Task: estimate the r2SCAN+rVV10 result for Re-doped 2H-MoSe2 (P63/mmc) with 2% of Mo sites substituted (3.2×10²⁰ cm⁻³) (bulk layered crystal, periodic array of neutral dopants, at the undoped r2SCAN+rVV10 lattice, site symmetry -6m2) (remark: not checked against measurements).
Answer: average Re nearest-neighbor distance 2.511 Å, deviation of the rhenium position from the ideal site 0.00 Å and average nearest-neighbor distance of the replaced atom in the undoped crystal 2.530 Å